First-principles data

formula; symmetry; case; functional; energy relative to the unstrained cell [meV/atom]; uniaxial stress, positive in tension [GPa]
rhombohedral ordered PbS0.4Se0.4Te0.2; R3m; uniaxially strained by +1% along [0001]; DFT-r2SCAN; 0.437; 0.487